DFT results

According to r²SCAN+rVV10, the etch step (*O)(*Si)(*SiCl)SiCl + Cl2(g) → (*O)(*Si)SiCl2 + *SiCl2 (Cl2 breaking the Si-Si dimer bond; O inserted in one of its back bonds) on Si(100)-(2×1), with one Cl on each dimer atom (1.18 nm² cell) has a change in the cell's outward dipole (at the transition state, from the surface before the step) of -0.11 e Å.
At the r²SCAN+rVV10 level, the etch step (*N)2(*NH)SiF + PF5(g) → (*N)2SiF2···*NH(PF4) (PF5 adding across the Si-N back bond (to *NH)) on β-Si3N4(0001) slab capped with 6.0 NH2/nm² and 6.0 NH/nm² (1.50 nm² slab model) (remark: other bonds change too; the saddle covers only a later part of the step) shows a change in the cell's outward dipole (at the transition state, from the surface before the step) of -1.03 e Å.